DFT results

[RPBE//rev-vdW-DF2] CH2OH/Mo(321) with 1.2 preadsorbed C6H5C2H5 per nm², 1.67 nm² cell, PhEt: ethylbenzene (remark: the same calculation in rev-vdW-DF2 missed its lab check on clean surfaces; the clean surface's cell may differ in width): change in adsorption energy from the clean surface (positive if weaker) = 0.15 eV